Simulation summary

Ge3HS5Cl (space group P1) / r²SCAN+D4 / magnetic moment per atom: 0.0 Bohr magnetons per atom
NiFe3MoO8 (space group Cm) / r²SCAN+U (remark: the magnetic order is undecided) / highest magnetic moment on any atom: 3.78 μ_B / Js: 0.00 T / energy gain of the FM state over the most stable alternative spin configuration: -9 meV per magnetic atom
K-Ba-Bi compound KBaBi (space group P-62m) / r²SCAN+rVV10 / magnetic moment per atom: 0.0 Bohr magnetons per atom
Cu2CoMnS4 (space group I-4) / r²SCAN / magnetic moment per atom: 0.0 Bohr magnetons per atom
Mg2In2Te5 (space group P1) / PBE / magnetic moment per atom: 0.0 Bohr magnetons per atom
Ti-Nb-Ga compound TiNb2Ga (space group P42/mmc) / PBE / V/N: 17 Å^3/atom
Eu-Zn-Sn compound EuZnSn (space group Imm2) / r²SCAN+rVV10 / ρ: 7.57 g/cc / energy above the convex hull of competing phases: 50 meV per atom / E_coh: 3.12 eV/atom / Fermi-level density of states: 0.49 per eV per atom
Na6Ru3O10 (space group C2) / r²SCAN / V/N: 12 Å^3/atom
CuSe2O5 (space group C2/c) / r²SCAN / formation enthalpy: -0.8 eV/atom
Li3CrMnP2 (lithium chromium manganese phosphide) (space group Pmm2) / r²SCAN / formation enthalpy: -0.6 eV/atom
Cu-Ga compound CuGa (space group R-3m) / r²SCAN+rVV10 / V/N: 14 Å^3/atom
TlFe(SeO4)2 (space group P321) / r²SCAN / V/N: 16 Å^3/atom